DFT results

formula	symmetry	case	method	result	observed
CdO	Fm-3m	F substituting for O, 1 in 16	PBEsol	unit-cell edge length a 4.707 Å; ⟨d$_{NN}$⟩ (dopant site, 6-fold coordination) 2.432 Å; change in cell volume per atom 1.280 %	-
MgCaO$_2$	R$\bar{3}$m, No. 166	Li atom occupying a Ca lattice site (LiCa), 1 in 7	PBEsol	unit-cell edge length a 3.152 Å; cell parameter along the c axis 15.58 Å; ⟨d$_{NN}$⟩ (dopant site, 6-fold coordination) 2.306 Å; change in cell volume per atom -2.240 %	-
GeSi$_2$N$_4$	Imma, No. 74	Bi atom occupying a Ge lattice site (BiGe), 1 in 4	PBEsol	unit-cell edge length a 5.681 Å; lattice constant b 5.718 Å; cell parameter along the c axis 8.042 Å; ⟨d$_{NN}$⟩ (dopant site, 6-fold coordination) 2.183 Å; change in cell volume per atom 5.455 %	-
ScTaGa2Si2	C2	-	PBE	unit-cell edge length a 5.073 Å; lattice constant b 8.677 Å; cell parameter along the c axis 5.153 Å; mass density 7.004 g/cm3; average distance from each atom to its closest neighbor 2.685 Å; conventional unit cell angle β 118.2 deg	-
GeSSe	-	freestanding sheet	PBE	unit-cell edge length a 3.535 Å; distance between the outermost atomic planes 2.908 Å	-
Sc$_2$AlN$_3$	Immm, No. 71	under -1.5% of biaxial strain in the (001) plane ({110} on the underlying cubic axes)	PBEsol	unit-cell edge length a 3.015 Å; lattice constant b 4.353 Å; cell parameter along the c axis 9.223 Å	-
ZrTiO$_4$	I$\bar{4}$m2, No. 119	-	PBE	unit-cell edge length a 3.919 Å; cell parameter along the c axis 10.26 Å; mass density 4.278 g/cm3; average distance from each atom to its closest neighbor 1.999 Å; Zr–neighbour distance averaged over the 6 closest atoms 2.092 Å	ZrTiO4 (orthorhombic, Pbcn): density 5.15 g/cm³ (theoretical density from unit cell)
NbN	Amm2	Ta substituting for Nb, under -1.2% of biaxial strain in the (10-10) plane, 6.25% Ta	PBE	unit-cell edge length a 2.846 Å; lattice constant b 2.924 Å; cell parameter along the c axis 5.163 Å; ⟨d$_{NN}$⟩ (dopant site, 6-fold coordination) 2.211 Å; change in cell volume per atom -0.011 %	-
SnSi$_2$	P$\bar{3}$m1, No. 164	-	PBE	unit-cell edge length a 4.153 Å; cell parameter along the c axis 10.14 Å	-
Ga$_2$Al$_4$PAs$_5$	P3m1, No. 156	Si atom occupying an As lattice site (SiAs) (site 5 of 5), 1 in 15	LDA	unit-cell edge length a 3.936 Å; cell parameter along the c axis 19.54 Å; ⟨d$_{NN}$⟩ (dopant site, 4-fold coordination) 2.395 Å; change in cell volume per atom -0.008 %	-
TiSi2	-	(010) film, about 10 Å thick	PBE	unit-cell edge length a 4.803 Å; lattice constant b 8.567 Å; average distance from each atom to its closest neighbor 2.523 Å; distance between the outermost atomic planes 9.352 Å	-
Cd$_4$S$_2$SeTe	R3m, No. 160	Al atom occupying a Cd lattice site (AlCd) (next to 1 S and 3 Se), 6.25% Al	PBEsol	unit-cell edge length a 4.281 Å; cell parameter along the c axis 41.96 Å; ⟨d$_{NN}$⟩ (dopant site, 4-fold coordination) 2.416 Å; change in cell volume per atom -0.342 %	-